compound, symmetry, system, method, remark, result
YIn7N8, P4/mmm, -, PET-OMat-S (machine-learned potential), -, ΔH_f 0.00 eV atom⁻¹
CrSe, P63/mmc, -, PBEsol, not the ground state, total magnetic moment per atom 1.63 μ_B/atom
monoclinic VCuI2H, #10, -, r²SCAN, doubtful: it includes the strain energy of another functional's geometry, ΔH_f -0.13 eV atom⁻¹
tetragonal YRu2P2, #139, under uniaxial strain of -1% in the [001] direction, PBE, -, volume per atom 15.7 Å3/atom